DFT results

Q: What does RPBE//rev-vdW-DF2 give for the reaction MoH2Cp2* → MoH2(Cp)* + (Cp)* on Mo(110) precovered with 1.7 (Cp) per nm² (1.75 nm² cell) (remark: the barrier may be far too high, as the path may not begin at the reactant's lowest pose)?
A: The activation energy from the adsorbed reactant is 0.81 eV and the E_a,app (from the gas-phase reactant) is -0.51 eV.

Task: estimate the optB88-vdW//r²SCAN+rVV10 result for the reaction O-H* + MoO2Cl2 → O-MoO2Cl* + HCl at a full inhibitor layer of methanethiol (bound by MeSH + OH* → CH3S* + H2O; 4.5 per nm²), less one molecule per cell, on amorphous Al₂O₃ with 7.2 OH/nm² (1.11 nm² cell) (remark: not checked against measurements; an unconfirmed saddle; one patch of a glass that a learned potential made; the slab has a lower form).
Answer: energy of the transition state with respect to the separated reactants -0.02 eV and barrier height measured from the adsorbed state 1.35 eV

Task: estimate the r²SCAN + Boltzmann transport with a constant mean free path result for OsTa₂B₂ [P4/mnc, #128] (r2SCAN structure) (remark: not checked against measurements).
Answer: transverse orbital magnetoresistance Δρ/ρ at Bλ = 100 T nm (averaged over three axes) 4.1 %, transverse orbital magnetoresistance Δρ/ρ at Bλ = 1000 T nm (averaged over three axes) 86 %, orbital magnetoresistance with field parallel to current (average of three axes, B times mean free path = 100 T nm) 2.2 % and orbital magnetoresistance with field parallel to current (average of three axes, B times mean free path = 1000 T nm) 33 %

Q: What does r²SCAN give for an added Zn atom in a-AlN (charge 0, mean over cells' lowest sites) (remark: a learned potential made the glass)?
A: The Bader partial charge of zinc is -0.11 e and the total spin moment of the cell is 0 μB.

Task: estimate the HSE06 result for P42/nmc-phase ZrO₂ whose cation sites are 3.12% Ta and whose anion sites are 1.56% N (stress-free, one quasi-random Zr31TaO63N cell) (remark: not checked against measurements).
Answer: calculated band gap (counting any defect levels) 5.2 eV

Task: estimate the harmonic transition-state theory on RPBE//rev-vdW-DF2 result for the reaction Ir(MeCp)(cod)* + O* → Ir(cyclo[CCH2CH2CHCHCH2CH2CH])(MeCp)* + OH* on Ir(211) (cod: 1,5-cyclooctadiene).
Answer: log10 of the forward rate constant in s⁻¹ at 200 °C, per site at unit coverages -10.3, log10 of the forward rate constant in s⁻¹ at 300 °C, per site at unit coverages -6.4, log10 of the forward rate constant in s⁻¹ at 400 °C, per site at unit coverages -3.7 and log₁₀(k_−1/s⁻¹), reverse step, per site with θ = 1 for each reacting adsorbate, T = 300 °C -17.3

Q: What does RPBE//r²SCAN+rVV10 give for the etch step Cl2(g) → 2 Cl (each on 3 W) (Cl2 breaking its Cl-Cl bond) on bare WC(0001), ending in W (0.88 nm² cell) (remark: not checked against measurements)?
A: The E(product) − E(separated reactants) is -4.68 eV.

Q: What does RPBE//rev-vdW-DF2 give for CH₃CH(CH₃)NH₂ on the Ni/Si-terminated NiSi(010) surface (b < a < c setting) (remark: the same calculation in rev-vdW-DF2 missed its lab check on binding energies)?
A: The ΔG_ads (harmonic approximation, 200 °C, 10 Pa) is 0.65 eV, the ΔG_ads (harmonic approximation, 300 °C, 10 Pa) is 0.91 eV and the ΔG_ads (harmonic approximation, 400 °C, 10 Pa) is 1.16 eV.

Task: estimate the r²SCAN with HSE06 band edges result for Fe in an interstitial position (Feᵢ) in wurtzite aluminium nitride (remark: a lower state may be missing).
Answer: ZPL position for hole capture by a center of charge 0 3.79 eV, Franck-Condon shift d_FC for capture of a hole by a center of charge 0 1.26 eV, mean energy of the phonons coupled to hole capture by a centre of charge 0 61 meV, Huang–Rhys factor S (lower bound, hole capture, q = 0) 20.6, classical NMP hole-capture barrier (initial charge state 0) 1.26 eV and photoluminescence linewidth at 300 K for recombination of a valence-band hole with the defect in charge state 0 0.72 eV

Task: estimate the r²SCAN+rVV10 result for a free-standing (101) film of 6 cation layers cut from tetragonal (P42/nmc) Hf0.5Zr0.5O2 (indexed on a 3.6 × 3.6 × 5.2 Å cell, Hf and Zr in alternate planes, bare, doped with 1 Ge for Hf per 45 Å² cell, dopants in the second cation layer) (remark: not checked against measurements).
Answer: avg. effective CN of Ge 4.0, avg. bond length (Ge) 1.802 Å, mean net atomic charge of Ge from Bader analysis 2.46 e and average change in bond vectors far from the dopants 0.03 Å

Task: estimate the HSE06 (relaxed in HSE06) result for (N₂)_i in a-InGaZnO₄ (3 K/ps quench) (Fermi level at the conduction band minimum, against N2 gas) (remark: a learned potential made the glass; not checked against measurements; without dispersion).
Answer: SD of E_f over sites next to voids (q = 0) 0.25 eV

Task: estimate the RPBE ΔSCF on r²SCAN+rVV10 geometries result for a surface Al atom (bonded to 6 Ru and 2 Al, and to O of the adsorbate; 0.1 Å above the adsorbate-free surface's top heavy atom) beside intact adsorbed acetylacetone (enol) on clean RuAl(110) surface (coverage 1.00 per nm²) (remark: its lab check passed, but had no case like this).
Answer: XPS chemical shift of Al 2p3/2 from the substrate component 0.72 eV

Task: estimate the r²SCAN+rVV10 result for an M-phase (P21/c) Hf₀.₅Zr₀.₅O₂ (110) film with 8 layers of metal ions and vacuum on both sides (Hf and Zr in alternate planes, with 1 × (O replaced by 2 F) on each face per 38 Å² cell) (remark: not checked against measurements).
Answer: mean bond length of F bound to 1 cation (at the face with the lower vacuum level) 1.91 Å, mean Bader charge of F bound to 1 cation (at the face with the lower vacuum level) -0.70 e, ⟨d_M–F⟩ for μ_2-F at the lower-E_vac surface 2.15 Å, average QTAIM atomic charge of F coordinated to 2 cations at the surface with the lower vacuum level -0.78 e, ⟨d_M–O⟩ for μ_3-O at the lower-E_vac surface 2.09 Å and average QTAIM atomic charge of O coordinated to 3 cations at the surface with the lower vacuum level -1.29 e

Q: What does ωB97X-D3(BJ) give for gaseous SiCl(NH2)3⁺ (doublet, cation of: triaminochlorosilane)?
A: The distance between Si and Cl is 1.999 Å, the shortest Si–N bond length (central atom to ligand) is 1.667 Å, the longest Si–N distance from the central atom to a ligand is 1.741 Å, the smallest chlorine–silicon–nitrogen angle is 108 °, the largest Cl–Si–N bond angle is 123 ° and the minimum N-Si-N angle is 93 °.

Q: What does harmonic transition-state theory on rev-vdW-DF2 give for the reaction RhCl* + H* → Rh* + HCl* on Rh(111) (remark: this method missed its lab check on barriers; only an estimate, as no saddle converged)?
A: The log10 of the forward rate constant in s⁻¹ at 200 °C, per site at unit coverages is -2.7, the log10 of the forward rate constant in s⁻¹ at 300 °C, per site at unit coverages is 0.2, the log10 of the forward rate constant in s⁻¹ at 400 °C, per site at unit coverages is 2.3 and the log₁₀(k_−1/s⁻¹), reverse step, per site with θ = 1 for each reacting adsorbate, T = 300 °C is 11.8.

Task: estimate the ωB97M-V//PBE0-D3(BJ) result for the gas-phase reaction SeHPh → Se + C6H6 (remark: not checked against measurements; the program warned about an electronic state; the products need a change of spin).
Answer: one-step enthalpy of the transition state relative to the reactants at 298 K 189.9 kJ/mol, Gibbs free energy of activation at 298 K and 1 bar (one step) 193 kJ/mol, Gibbs free energy of activation at 500 K and 1 bar (one step) 195 kJ/mol and Gibbs free energy of activation at 700 K and 1 bar (one step) 198 kJ/mol

Task: estimate the LDA result for tetragonal (P42/nmc) Hf0.5Zr0.5O2 with Gd on 12.5% of the cation sites and compensating vacancies on 3.12% of the O sites (clamped to the polar phase's (111) plane at +2% biaxial strain, in its own lowest orientation, one quasi-random Hf14Zr14Gd4O62 cell) (remark: not checked against measurements; the tetragonal cell is distorted, and is tetragonal only on average).
Answer: shortest axis of the pseudocubic unit cell 5.100 Å, second-longest pseudocubic lattice parameter 5.131 Å and long-axis lattice parameter of the pseudocubic cell 5.142 Å

Q: What does LDA give for a stack of α-In2Se3 (fourfold side down), α-In2Se3 (fourfold side down) and α-In2Se3 (fourfold side up) (bottom to top) in AbBcA CbBaC AcBbA stacking (sites lettered from the bottom, anions in capitals) (remark: not checked against measurements; rough, as the gap is nearly or fully closed)?
A: The interlayer spacing between layers 1 and 2 from the bottom (nearest atomic planes) is 2.833 Å and the interlayer spacing between layers 2 and 3 from the bottom (nearest atomic planes) is 2.874 Å.

Task: estimate the r²SCAN result for a Ga atom (bonded to 4 O; 3.71 Å from the defect) at interstitial H (charge -1; as a hydroxyl; nearest metals Ga at 2.6 Å, In at 2.7 Å, In at 2.8 Å, In at 2.9 Å and Zn at 2.9 Å) in amorphous In-Ga-Zn-O (In:Ga:Zn = 1:4:1) (remark: not checked against measurements; a learned potential made the glass; metals trap two of the electrons, and in HSE06 such forms are almost never as stable as charge +1; includes a lasting rearrangement of the glass; without the cell's charged background, about 0.2 eV higher per unit of positive charge; with the core hole its sign may differ).
Answer: Ga 1s binding energy shift without final-state effects, relative to the Ga average in the defect-free film -0.11 eV and initial-state ΔBE(Ga 1s) vs. the same atom without the defect 0.16 eV

Q: What does RPBE on rescaled rev-vdW-DF2 geometries give for Ag in place of one Co atom in the top plane of the ferromagnetic Co(0001) surface (remark: the same calculation in rev-vdW-DF2 missed its lab check on pure metals)?
A: The substitution energy of Ag for Co relative to solid Ag and ferromagnetic bulk Co is 0.37 eV and the segregation energy relative to the equivalent site 4.0 Å below the surface (negative if this site is favored) is -1.22 eV.

Task: estimate the r²SCAN+rVV10//rev-vdW-DF2 result for the reaction MoOCl4* + H* → MoOCl3* + HCl* on Si-terminated Mo5Si3(110) (remark: this method puts whole depositions too far uphill; a bond is so stretched that an adsorbate may be little more than its pieces).
Answer: energy change of the surface reaction, each species adsorbed on its own 0.84 eV

Q: What does binary-encounter-Bethe (BEB) theory on Hartree-Fock orbitals with an ωB97M-V threshold give for gaseous Si3Cl8 (name: octachlorotrisilane) (remark: not checked against measurements)?
A: The total cross section for ionization by electron impact at 10 eV is 0.0113 Å², the total cross section for ionization by electron impact at 12 eV is 0.345 Å², the total cross section for ionization by electron impact at 15 eV is 2.53 Å², the total cross section for ionization by electron impact at 20 eV is 9.87 Å², the total cross section for ionization by electron impact at 30 eV is 20.3 Å² and the total cross section for ionization by electron impact at 50 eV is 28.8 Å².

Task: estimate the DD-PBE0 on r²SCAN+rVV10 geometries result for perovskite NaTaO3 ((001) film at -3% biaxial strain, space group Pna21) (remark: not checked against measurements).
Answer: calculated band gap 4.7 eV

Q: What does r²SCAN give for C segregant at the N-terminated Cu(111)/WC-type TaN(0001) coincidence interface (most stable interstitial site, one solute atom per 0.66 nm², matched at 4:3 surface cells, rotated by 30°, TaN strained by -0.6% and -0.6%) (remark: not checked against measurements; an idealized interface, with no sites tried inside the TaN)?
A: The segregation energy relative to an interstitial site in bulk Cu (negative = favorable segregation) is -0.05 eV.